Calculated properties

With DFT (r2SCAN), we obtain for the point defect Mn_Si in diamond cubic silicon [Fd-3m, no. 227] (total magnetization (μB): 4 for q = -1, 5 for q = -2) (remark: one charge would lose its carrier to a band; from an extrapolated curve; such barriers missed their lab check, and real ones can be far lower) a classical capture barrier from the configuration-coordinate curves (electron capture at charge -1) of 0.13 eV.
With DFT (r2SCAN), we obtain for the point defect Mn_Hf in ordered Hf0.5Zr0.5O2 [Pc, no. 7] (total magnetization (μB): 3 for q = 0, 4 for q = -1) (remark: the host also self-traps holes; such barriers missed their lab check, and real ones can be far lower) a classical capture barrier from the configuration-coordinate curves (hole capture at charge -1) of 0.06 eV and a Marcus capture barrier (hole capture at charge -1) of 0.02 eV.
Calculations on N on Ga's site in wurtzite GaN [P63mc] (net spin 1 μB at charge +3 and 0 μB at charge +2) with HISS (remark: such barriers missed their lab check, and real ones can be far lower) yield a classical capture barrier from the configuration-coordinate curves (electron capture at charge +3) of 2.36 eV, a Marcus capture barrier (electron capture at charge +3) of 2.13 eV, a classical capture barrier from the configuration-coordinate curves (hole capture at charge +2) of 0.00 eV and a Marcus capture barrier (hole capture at charge +2) of 0.00 eV.
Calculations on the point defect V_La in hexagonal lanthanum(III) oxide [P-3m1, no. 164] (total magnetization (μB): 1 for q = 0, 0 for q = -1, metastable minimum for q = -1) with DFT (r2SCAN) (remark: the same atoms are lower as another defect; such barriers missed their lab check, and real ones can be far lower) yield a classical capture barrier from the configuration-coordinate curves (electron capture at charge 0) of 1.19 eV.
Calculations on the (H_i + As_Si) complex in alpha-quartz silicon dioxide (total magnetization (μB): 0 for q = 0, 1 for q = -1) with DD-r²SCAN (remark: it has rearranged away from the named sites; one charge is never the lowest (negative U); one vibration describes it poorly; from an extrapolated curve; such barriers missed their lab check, and real ones can be far lower) yield a classical capture barrier from the configuration-coordinate curves (electron capture at charge 0) of 0.30 eV and a Marcus capture barrier (electron capture at charge 0) of 0.11 eV.
Calculations on Cr on Zr's site in monoclinic ZrO2 [P21/c] (net spin 3 μB at charge -1 and 4 μB at charge -2) with DD-r²SCAN (remark: one vibration describes it poorly; such barriers missed their lab check, and real ones can be far lower) yield a classical capture barrier from the configuration-coordinate curves (electron capture at charge -1) of 0.00 eV and a Marcus capture barrier (electron capture at charge -1) of 0.04 eV.
With DFT (r2SCAN), we obtain for the point defect Si_N in beta-silicon nitride (3-fold Si-coordinated N site, mean distance 1.73 Å, total magnetic moment 1 μB for q = 0 and 0 μB for q = -1, metastable configuration for q = -1) (remark: one charge is never the lowest (negative U); such barriers missed their lab check, and real ones can be far lower) a classical capture barrier from the configuration-coordinate curves (electron capture at charge 0) of 0.18 eV and a Marcus capture barrier (electron capture at charge 0) of 0.17 eV.
Calculations on the point defect N_i in baddeleyite-type hafnium dioxide (total magnetization (μB): 1 for q = 0, 0 for q = -1) with hybrid DFT (HSE06) (remark: the host also self-traps holes; such barriers missed their lab check, and real ones can be far lower) yield a classical capture barrier from the configuration-coordinate curves (hole capture at charge -1) of 0.31 eV and a Marcus capture barrier (hole capture at charge -1) of 0.13 eV.
Calculations on the point defect Ru_Al in sapphire (aluminium oxide) (total magnetization (μB): 1 for q = -4, 0 for q = -5) with hybrid DFT (HSE06) (remark: one charge is never the lowest (negative U); an unsure charge correction; such barriers missed their lab check, and real ones can be far lower) yield a classical capture barrier from the configuration-coordinate curves (electron capture at charge -4) of 0.10 eV and a Marcus capture barrier (electron capture at charge -4) of 0.10 eV.
Calculations on interstitial Ta in 4H-SiC [P63mc] (net spin 1 μB at charge +2 and 0 μB at charge +1) with HISS (remark: from an extrapolated curve; such barriers missed their lab check, and real ones can be far lower) yield a classical capture barrier from the configuration-coordinate curves (electron capture at charge +2) of 1.36 eV and a classical capture barrier from the configuration-coordinate curves (hole capture at charge +1) of 2.35 eV.
Calculations on the point defect Cr_Ga in monoclinic gallia (Ga site with 6 O ligands, mean bond length 2.00 Å, net spin moment 2 μB when the charge is +1 and 3 μB when it is 0) with hybrid DFT (HSE06) (remark: the host also self-traps holes; such barriers missed their lab check, and real ones can be far lower) yield a classical capture barrier from the configuration-coordinate curves (hole capture at charge 0) of 0.03 eV and a Marcus capture barrier (hole capture at charge 0) of 0.02 eV.
With DD-r²SCAN, we obtain for interstitial H next to interstitial O in InGaZnO4 [P2/m] (with its cations ordered, net spin 1 μB at charge +2 and 0 μB at charge +1, in a metastable form at charge +1) (remark: the pair isn't bound at some charges; one vibration describes it poorly; such barriers missed their lab check, and real ones can be far lower) a classical capture barrier from the configuration-coordinate curves (electron capture at charge +2) of 0.72 eV.